Within HISS, a Si dangling bond (backed by one Ge, one O and one Si) with added SH near the interface of HfO2/SiO2 on Si0.5Ge0.5(001) strained to Si (0.6 Å into the Si0.5Ge0.5 from interface 1, the upper (001) face of Si0.5Ge0.5 against SiO2) (remark: one site in one model; the site was built around H, so may be tight; a lower structure may be missing; not checked against measurements) is found to have a passivation reaction energy (negative if exothermic) exchanging atoms with orthorhombic S8 and H2 molecules (Fermi level at mid-gap of Si0.5Ge0.5) of -1.59 eV and a reaction energy for defect + H2S → passivated defect + 1/2 H2 (negative if exothermic), Fermi level at midgap of Si0.5Ge0.5 of -1.09 eV.